DFT results

Compound; Space group; Theory; Remark; Energy of mixing from SrCaC2O6 and SrMgC2O6 in the Pmc21 structure [meV/atom]
Sr2CaMgC4O12; Pm; TPSS; doubtful: it includes the strain energy of another functional's geometry; -6.197